Calculated properties

crystal & case & theory & remark & result \\
\hline
amorphous InGaZnO$_4$ cooled from the melt at 270 K/ps & Zn atom (bonded to 4 O at 1.96 to 2.02 Å), undefected host, quenched structure no. 1 & HSE06 on r²SCAN geometries & such values missed their lab check; a learned potential made the glass & quadrupole coupling C_Q of ⁶⁷Zn 19.7 MHz \\
amorphous InZnO_x (In/Zn = 1/3) & Zn atom (bonded to 4 O; 2.39 Å from the defect) at interstitial H (charge -1; as a hydroxyl; nearest metals Zn at 2.3 Å, Zn at 2.3 Å, Zn at 2.4 Å, Zn at 2.5 Å and Zn at 2.7 Å) & r²SCAN & such values missed their lab check; a learned potential made the glass; it may ionize in a larger cell; metals trap two of the electrons, and in HSE06 such forms are almost never as stable as charge +1; includes a lasting rearrangement of the glass & quadrupole coupling C_Q of ⁶⁷Zn 14.9 MHz; field-gradient asymmetry η 0.80 \\